At the r²SCAN level, Hf8Cu5Pb2 [P4_2/mnm] shows an average volume per atom of 19.1 Å³/atom.
At the r²SCAN level, Ca2ZnGa [P2_1/m] shows an average volume per atom of 25.9 Å³/atom.
According to r²SCAN, Y3ScO6 [R3] has an average volume per atom of 13.8 Å³/atom.
According to r²SCAN, Zr4InGa11 [I4/mmm] has an average volume per atom of 17.6 Å³/atom.
At the r²SCAN level, LiSc3Sb2Te2 [R-3m] shows an average volume per atom of 25.8 Å³/atom.
At the r²SCAN+rVV10 level, BaYThSnNS [P4/nmm] shows an average volume per atom of 27.1 Å³/atom.
At the r²SCAN level, MoSi2P4 [R3m] shows an average volume per atom of 19.1 Å³/atom.
According to r²SCAN+rVV10, Rb4SrGd2ThO8 [C2/m] has an average volume per atom of 18.3 Å³/atom.
At the r²SCAN level, BaSrGeO4 [P2_12_12_1] shows an average volume per atom of 15.7 Å³/atom.
According to r²SCAN, CoSc4AlNb6O24 [P-1] has an average volume per atom of 11.1 Å³/atom.
At the HSE06 level, CaNi2O4 [Fddd] shows an average volume per atom of 10.8 Å³/atom.
At the r²SCAN level, Ir2TiAl [P4/mmm] shows an average volume per atom of 14.3 Å³/atom.